First-principles data

We ran transition-state theory on r2SCAN+rVV10 on the reaction WCl5 → WCl4* + Cl* at a full inhibitor layer of bis(dimethylamino)dimethylsilane (bound by SiMe2(NMe2)2 → SiC4H12N* + C2H6N*; 1.3 per nm²), less one molecule per cell, on pristine W(110) (1.48 nm² periodic slab, gas held at 10 Pa) (remark: not checked against measurements; from a constrained structure, not a true saddle; other bonds change too; with estimated vibrations) and found that its log10 of the reverse rate constant in s⁻¹ (400 °C) is 5.0.